First-principles data

We ran DD-r2SCAN on Si on La's site next to interstitial O in hexagonal La2O3 (P-3m1) (in its lowest form at each charge) (remark: not checked against measurements) and found that its relaxation volume of the defect with charge +2, electron chemical potential at the VBM is 8.7 Å^3 and its charge-state +2 relaxation volume, Fermi level pinned to the conduction band edge is 9.6 Å^3.
We ran rev-vdW-DF2 on r2SCAN+rVV10 geometries on the reaction Si-O + HCl → Si-Cl + H-O of one molecule with one Si-O bond in amorphous Si2N2O (at one 1.64 Å bond picked as typical, with the attacked Si bonded to 1 O and 3 N, and the leaving O to 2 Si at an angle of 126° to the bond) (remark: barely checked against measurements; a learned potential made the glass; probably about 0.2 eV too low, to judge by coupled cluster on molecules) and found that its reaction barrier measured from the free molecule and the empty glass is 2.78 eV and its reaction barrier measured from the molecule's most stable state beside the bond is 2.76 eV.
When Nb7B6C3 (#65) (r2SCAN structure, axes a < c < b) is calculated with HSE06 + Boltzmann transport with a constant relaxation time (remark: the same calculation in r2SCAN missed its lab check on Hall coefficients for a constant mean free path; so anisotropic that a polycrystal's value can lie far from the mean), the ordinary low-field Hall coefficient RH for B ∥ a at 295 K (negative for electrons) is -10.6 ×10⁻¹⁰ m³/C, the ordinary low-field Hall coefficient RH for B ∥ b at 295 K (negative for electrons) is -9.18 ×10⁻¹⁰ m³/C, the low-field ordinary Hall coeff. (295 K, B ∥ c, n-type negative) is -5.73 ×10⁻¹⁰ m³/C and the ordinary RH at 295 K (low-field limit, directional average, negative if electron-like) is -8.51 ×10⁻¹⁰ m³/C.
We ran rev-vdW-DF2 on the surface reaction MoO2Br2_ads → MoO2Br_ads + Br_ads on Mo(110) with 3.6 × 10¹⁴ cm⁻² of preadsorbed C2H5 (1.12 nm² cell) (remark: the barrier may be too high, as the path starts above the reactants' lowest state; the saddle has no imaginary mode on a rigid slab; the layer rearranges into a higher form than its reference, and a lower one may exist) and found that its length of the breaking Mo-Br bond in the transition state is 3.31 angstrom, its Q_ads^TS (Bader, net) is -2.54 e and its zero-point energy contribution to the forward activation barrier is -0.01 eV.
When an N atom (bonded to 2 Si and 2 Co of the surface) of reacted NF3 (split into N (on Co and Si) and 3 × F (on Si)) on clean CoSi2(111) with the surface stacking sequence Si/Co/Si (coverage 0.91 per nm²) is calculated with r2SCAN on r2SCAN+rVV10 geometries (remark: other products may be lower), the Bader charge on N in the ground state is -1.94 e, the final-state Bader charge of N, including the core-hole charge is -1.59 e and the Bader electron gain ΔN of the adsorbate in response to core ionization (overestimates the transferred charge) is 0.64.
When the precursor complex in the gas-phase ligand metathesis of SiH3N(CH3)2 with BCl3 giving SiH2ClN(CH3)2 and BHCl2 (singlet) is calculated with ωB97M-V//ωB97X-D3(BJ) (remark: not checked against measurements), the enthalpy minus the summed enthalpies of the isolated reactants, all at 298 K is -106.3 kJ mol⁻¹.
We ran transition-state theory on ωB97M-V//r2SCAN+rVV10 on the reaction O-H* + InMe3 → O-InMe2* + CH4 (first ligand exchange) on hydroxylated anatase TiO2(001), with 4.7 terminal OH per nm² (1.28 nm² cell) (remark: r2SCAN+rVV10 missed its lab check on barriers) and found that its log₁₀ of the first-order rate constant for reaction from the adsorbed state, in s⁻¹, at 300 °C is 8.2 and its log₁₀ of the first-order rate constant for reaction from the adsorbed state, in s⁻¹, at 400 °C is 8.9.
When zirconium diphosphide (#62) (r2SCAN structure, axes b < a < c) is calculated with DFT (PBEsol), the areal ballistic conductance for transport normal to the (111) plane is 0.141 ×10¹⁵ S/m².